First-principles data

Within PBE, Ba2ZrSnO6 (Fm-3m) (at 5 GPa) (remark: doubtful) is found to have a lowest optical phonon at the zone centre (negative if imaginary) of 11.33 cm⁻¹.
Within PBE, Sn3S2Se (P-3m1) (on the lattice of Pb3S2Se) is found to have a lowest optical phonon at the zone centre (negative if imaginary) of -83.98 cm⁻¹.
ferroelectric lithium niobate (R3c) (-1.5% biaxial (10-10) strain at constant perpendicular cell length) was studied in PBEsol, where its lowest optical phonon at the zone centre (negative if imaginary) equals 154.2 cm⁻¹, its mean electronic relative permittivity equals 5.564 and its long-wavelength refractive index (mean over directions) equals 2.359. Measurements on unstrained LiNbO3 (R3c) find an electronic permittivity of 4.5 (single crystal, at 1060 nm, square of refractive index at 1.06 um) and a refractive index of 2.31 (average index).
Sr2Pd5Cd5 (P-6m2) was studied in PET-OMAD-S (machine-learned potential), where its lowest optical phonon at the zone centre (negative if imaginary) equals 22.82 cm⁻¹.
Within PET-MAD-S 1.6 (machine-learned potential), In2YAlN4 (Cm) is found to have a lowest optical phonon at the zone centre (negative if imaginary) of 96.73 cm⁻¹.
Within PET-OMAD-S (machine-learned potential), GaInAsN (R3m) is found to have a lowest optical phonon at the zone centre (negative if imaginary) of 58.13 cm⁻¹.
Ni3Si5Bi (P3m1) was studied in SevenNet-0 (machine-learned potential), where its lowest optical phonon at the zone centre (negative if imaginary) equals 30.94 cm⁻¹.
Sn2SSe (P4/mmm) was studied in PBEsol, where its lowest optical phonon at the zone centre (negative if imaginary) equals -43.08 cm⁻¹.
Within MACE-MPA-0 (machine-learned potential), Mg3S2Se (I-4m2) is found to have a lowest optical phonon at the zone centre (negative if imaginary) of 84.97 cm⁻¹.
alpha-beryllium chloride was studied in MACE-MPA-0+D3(BJ) (machine-learned potential), where its lowest optical phonon at the zone centre (negative if imaginary) equals 63.30 cm⁻¹.
Within PET-OMat-S+D3(BJ) (machine-learned potential), CuPt-ordered Ga0.5Al0.5As (-0.75% strain applied along the [0001] axis) is found to have a lowest optical phonon at the zone centre (negative if imaginary) of 58.99 cm⁻¹.
Within MACE-MPA-0+D3(BJ) (machine-learned potential), La2PbSnO6 (R-3) is found to have a lowest optical phonon at the zone centre (negative if imaginary) of 71.80 cm⁻¹.
Within SevenNet-l3i5 (machine-learned potential), CuPO2 (P4mm) is found to have a lowest optical phonon at the zone centre (negative if imaginary) of -728.5 cm⁻¹.
ordered Cd0.5Zn0.5S0.75Se0.25 (P3m1) was studied in Stillinger-Weber (force field), where its lowest optical phonon at the zone centre (negative if imaginary) equals 63.05 cm⁻¹.
Within PBEsol, hcp magnesium (P63/mmc) is found to have a lowest optical phonon at the zone centre (negative if imaginary) of 128.7 cm⁻¹.
CuAu-ordered GaAs0.5Sb0.5 (+2.4% biaxial (001) strain at constant perpendicular cell length) was studied in MACE-MPA-0 (machine-learned potential), where its lowest optical phonon at the zone centre (negative if imaginary) equals 68.53 cm⁻¹.
Within MACE-MPA-0 (machine-learned potential), magnesium orthosilicate (Mg2SiO4) (P-3m1) (-1% strain applied along the [0001] axis) is found to have a lowest optical phonon at the zone centre (negative if imaginary) of 140.8 cm⁻¹.
Within PET-OMat-S (machine-learned potential), MgCoO2 (P4/mmm) is found to have a lowest optical phonon at the zone centre (negative if imaginary) of -244.6 cm⁻¹.
TiNiAl2 (Pmc21) was studied in EAM (force field), where its lowest optical phonon at the zone centre (negative if imaginary) equals 101.1 cm⁻¹.
AgCoAl (I4mm) was studied in PBE, where its lowest optical phonon at the zone centre (negative if imaginary) equals 131.9 cm⁻¹.
An atomically thin sheet of ordered W0.5Mo0.5S2 was studied in PET-OMat-S (machine-learned potential), where its lowest optical phonon at the zone centre (negative if imaginary) equals 143.4 cm⁻¹.
An atomically thin sheet of BiSbSe2Te (+2% equibiaxial in-plane strain) was studied in r2SCAN, where its lowest optical phonon at the zone centre (negative if imaginary) equals 36.29 cm⁻¹.
Within MACE-MPA-0+D3(BJ) (machine-learned potential), Ba2TiPbO6 (Fm-3m) is found to have a lowest optical phonon at the zone centre (negative if imaginary) of 46.32 cm⁻¹.
ordered Ge0.75Sn0.25 (P-3m1) (+0.8% equibiaxial strain in (0001)) was studied in PBE, where its lowest optical phonon at the zone centre (negative if imaginary) equals 37.17 cm⁻¹.
An atomically thin sheet of WSSe (-1% equibiaxial in-plane strain) was studied in PBEsol, where its lowest optical phonon at the zone centre (negative if imaginary) equals 202.8 cm⁻¹.
TaAl (P-6m2) was studied in optB86b-vdW, where its lowest optical phonon at the zone centre (negative if imaginary) equals 169.7 cm⁻¹.
Within PET-MAD-S 1.6 (machine-learned potential), InBAsSb (R3m) is found to have a lowest optical phonon at the zone centre (negative if imaginary) of 62.66 cm⁻¹.
Within PBEsol, lanthanum dititanate (La2Ti2O7) (Cmc21) (-0.5% equibiaxial strain in (010)) is found to have a lowest optical phonon at the zone centre (negative if imaginary) of 47.01 cm⁻¹.
tungsten disulfide (WS2) (P63/mmc) (+2.4% equibiaxial strain in (0001)) was studied in optB88-vdW, where its lowest optical phonon at the zone centre (negative if imaginary) equals 26.84 cm⁻¹.
NaMgHBr2 (P2/m) was studied in PBEsol, where its lowest optical phonon at the zone centre (negative if imaginary) equals 57.71 cm⁻¹.
Within PET-MAD-S 1.6 (machine-learned potential), ordered Ga0.8Al0.2Sb (I-4m2) is found to have a lowest optical phonon at the zone centre (negative if imaginary) of 45.19 cm⁻¹.
Within r2SCAN, NiAs-type NiTe (P63/mmc) is found to have a lowest optical phonon at the zone centre (negative if imaginary) of 93.86 cm⁻¹.